Calculated properties

We ran r2SCAN+U on Cu4GeO6 (C222) and found that its crystal density is 5.65 g/cm³ and its energy relative to competing phases is 60 meV/atom.
We ran r²SCAN on Y$_6$O$_{10}$ (C2/m) and found that its total magnetic moment per atom is 0.00 Bohr magnetons per atom.